DFT results

r²SCAN predicts that tetragonal YAgNiGe₂ [I4̄m2] has a phonon-limited basal-plane resistivity at room temperature of 21.70 μΩ cm, a phonon resistivity ρph parallel to c at room temperature of 11.73 μΩ cm, an EPC constant λ of 0.341 and an average distance an electron travels between collisions at room temperature of 8.409 nm.